According to HSE06, InAl2As3 (Imm2) (-2.4% biaxial strain in the (001) plane) has a calculated energy band gap of 1.9 eV.